Simulation summary

Crystal & Space group & Case & Method & Remark & Result \\
\hline
A15 Mo$_3$Os & Pm-3n & -1.2% equibiaxial strain in (001) & PET-OMat-S (machine-learned potential) & - & lowest q = 0 optical phonon frequency ν$_{opt}$ (minus sign if imaginary) 107.2 1/cm \\
HgBeS$_2$ & P4/mmm & - & PET-OMAD-S (machine-learned potential) & - & lowest q = 0 optical phonon frequency ν$_{opt}$ (minus sign if imaginary) -340.7 1/cm \\
TiTa$_2$CN$_2$ & P-6m2 & - & PBEsol & doubtful & net magnetic moment μ 0.1 μB/atom \\
hcp lithium metal & - & -2% axial strain in the [11-20] direction & PET-MAD-S 1.6 (machine-learned potential) & without LO-TO splitting & highest-frequency Γ mode without LO–TO splitting 308 1/cm \\